Computed values

| formula | space group | functional | result |
|---|---|---|---|
| BaSr4Au2O8 | I4/mmm | DFT (r2SCAN) | first-neighbor distance r(Au–O) 2.02 angstrom; first-neighbor distance r(Sr–O) 2.54 angstrom; first-neighbor distance r(Ba–O) 2.72 angstrom |
| Ba2ZnGe2OS6 | P-421m | DFT (r2SCAN) | first-neighbor distance r(Ge–O) 1.84 angstrom; first-neighbor distance r(Ge–S) 2.15 angstrom; first-neighbor distance r(Zn–S) 2.34 angstrom; first-neighbor distance r(Ba–O) 3.04 angstrom |
| Ti$_{8}$AlC$_{4}$ | I4/m, no. 87 | DFT (r2SCAN) | first-neighbor distance r(Ti–C) 2.09 angstrom; first-neighbor distance r(Ti–Al) 2.98 angstrom |
| Sr2ErMoO6 | P21/c | r2SCAN+U | first-neighbor distance r(Mo–O) 1.93 angstrom; first-neighbor distance r(Er–O) 2.19 angstrom; first-neighbor distance r(Sr–O) 2.51 angstrom |
| chalcopyrite LiAlTe$_{2}$ | - | r2SCAN+rVV10 | first-neighbor distance r(Al–Te) 2.62 angstrom; first-neighbor distance r(Li–Te) 2.75 angstrom |
| Sn$_{3}$Se$_{2}$S$_{2}$ | C2/m, no. 12 | r2SCAN+rVV10 | first-neighbor distance r(Sn–S) 2.62 angstrom; first-neighbor distance r(Sn–Se) 2.65 angstrom |
| Sr$_{2}$Cu$_{2}$ZnO$_{2}$Se$_{2}$ | I4/mmm, no. 139 | DFT (r2SCAN) | first-neighbor distance r(Zn–O) 2.03 angstrom; first-neighbor distance r(Cu–Se) 2.51 angstrom; first-neighbor distance r(Sr–O) 2.59 angstrom |
| Bi$_{2}$Ge$_{2}$S$_{5}$ | P$\bar{3}$m1, no. 164 | r2SCAN+rVV10 | first-neighbor distance r(Bi–S) 2.71 angstrom; first-neighbor distance r(Ge–S) 2.71 angstrom |
| Y$_{2}$O$_{2}$(O$_{2}$) | C2/m, no. 12 | DFT (r2SCAN) | distance between nearest oxygen atoms 1.48 angstrom; first-neighbor distance r(Y–O) 2.24 angstrom |
| CsP$_{4}$N$_{7}$ | Pnma, no. 62 | DFT (r2SCAN) | first-neighbor distance r(P–N) 1.57 angstrom; first-neighbor distance r(Cs–N) 3.02 angstrom |
| TiS$_{2}$ | P6$_{3}$mc, no. 186 | r2SCAN+rVV10 | first-neighbor distance r(Ti–S) 2.42 angstrom |
| BaCo$_{3}$(P$_{2}$O$_{7}$)$_{2}$ | P2$_{1}$/c, no. 14 | r2SCAN+U | first-neighbor distance r(P–O) 1.51 angstrom; first-neighbor distance r(Co–O) 2.08 angstrom; first-neighbor distance r(Ba–O) 2.72 angstrom |